Al2NP in R-3m, no. 166 by DFT (PBEsol) -> lattice constant a 3.137 Å, lattice constant c 16.61 Å, density 3.481 g/cm³, mean distance to the nearest neighbour 2.218 Å
rock-salt SrTe in Fm-3m, no. 225 by DFT (PBEsol) -> lattice constant a 6.615 Å, density 4.938 g/cm³, mean distance to the nearest neighbour 3.308 Å, mean distance from Sr to its 6 nearest neighbours 3.308 Å [experiment: a = 6.66 Å (cF8), density = 4.83 g/cm³ (rock-salt)]
rock-salt LiH by DFT (PBEsol) -> lattice constant a 3.981 Å, density 0.837 g/cm³, mean distance to the nearest neighbour 1.990 Å, mean distance from Li to its 6 nearest neighbours 1.990 Å [experiment: a = 4.085 Å (rock salt, X-ray diffraction), density = 0.776 g/cm³ (single crystal, 293 K, natural Li, flotation)]
zirconium platinum germanide (ZrPtGe) in F-43m, no. 216 by DFT (PBEsol) -> lattice constant a 6.133 Å, density 10.33 g/cm³, mean distance to the nearest neighbour 2.656 Å, shortest distance from Ge to its first shell of neighbours 2.656 Å, longest distance from Ge to its first shell of neighbours 2.656 Å
HfSiC2 in P3m1, no. 156 by DFT (PBEsol) -> lattice constant a 3.365 Å, lattice constant c 5.320 Å, density 7.342 g/cm³, mean distance to the nearest neighbour 1.945 Å, shortest distance from C to its first shell of neighbours 1.849 Å, longest distance from C to its first shell of neighbours 2.233 Å
wurtzite ZnO, at p = 4 GPa by DFT (PBEsol) -> lattice constant a 3.210 Å, lattice constant c 5.180 Å, density 5.847 g/cm³, mean distance to the nearest neighbour 1.956 Å, shortest distance from Zn to its first shell of neighbours 1.956 Å, longest distance from Zn to its first shell of neighbours 1.963 Å [experiment: ZnO (P63mc) at ambient pressure: density = 5.6 g/cm³ (pigment); ZnO (wurtzite, P63mc) at ambient pressure: a = 3.249, c = 5.204 Å]
cubic Mg2Sn, at p = 2 GPa by DFT (PBEsol) -> lattice constant a 6.652 Å, density 3.776 g/cm³, mean distance to the nearest neighbour 2.880 Å, shortest distance from Sn to its first shell of neighbours 2.880 Å, longest distance from Sn to its first shell of neighbours 2.880 Å, change in volume -4.127 % [experiment: Mg2Sn (antifluorite, Fm-3m) at ambient pressure: density = 3.6 g/cm³; Mg2Sn (cF12, Fm-3m) at ambient pressure: a = 6.76 Å]
hafnium vanadium tungsten carbide (HfVWC2) in R3m, no. 160 by DFT (r2SCAN) -> lattice constant a 3.098 Å, lattice constant c 21.67 Å, density 12.09 g/cm³, mean distance to the nearest neighbour 2.130 Å